Simulation summary

When the iron aluminum silicide Fe2Al2Si3 (P63/mmc) is calculated with r2SCAN, the density is 4.70 g/cm^3, the energy above the convex hull of competing phases is 153 meV per atom, the atomisation energy per atom is 4.46 eV per atom and the DOS at the Fermi level is 0.39 per eV per atom. We ran r²SCAN+rVV10 on Te2SO3 (P1) and found that its V/N is 19.9 A^3/atom. When the thallium lead nickel oxide Tl3PbNi4O14 (R-3m) is calculated with r2SCAN, the V/N is 10.7 A^3/atom. When the barium gold bismuth antimonide Ba4Au2BiSb (P4/mmm) is calculated with r²SCAN+rVV10, the density is 7.56 g/cm^3, the energy above the convex hull of competing phases is 19 meV per atom and the atomisation energy per atom is 3.80 eV per atom. When the Zr-Ir-Pt compound Zr2Ir3Pt3 (P63/mmc) is calculated with r2SCAN, the net magnetization is 0.00 μ_B/atom. We ran r²SCAN+DMFT at 600 K with a fixed double counting, paramagnetic on the Ni-Pd-Cu compound NiPd6Cu7 (R-3) (double counting: fixed, bands: r2scan, kelvin: 600) and found that its paramagnetic DMFT band gap is 0.0 eV, its largest screened local moment along one axis from paramagnetic DMFT is 0.60 μ_B and its largest instantaneous local magnetic moment along one axis from DMFT is 0.97 μ_B. When L12 CuNi3(111) surface is calculated with r2SCAN, the workfunction is 4.95 eV. When Re2Si (Pbam) is calculated with r2SCAN, the net magnetization is 0.00 μ_B/atom. When a (104)-oriented surface of Mo-Mn compound Mo3Mn (P4/nmm) is calculated with r2SCAN, the surface formation energy is 2.65 J m-2. When Fe7Te2I10 (C2/m) is calculated with r²SCAN+U+rVV10, the μ₀M (noncollinearity allowed) is 0.00 T and the net magnetization per magnetic atom after relaxation of the spin directions is 0.00 μ_B. When the scandium magnesium silicide Sc3MgSi (Cmce) is calculated with r2SCAN, the theoretical band gap is 0.00 eV. When delafossite InCuO2(01-12) surface (R-3m) is calculated with r²SCAN+U+rVV10, the E_vac − E_VBM is 5.36 eV.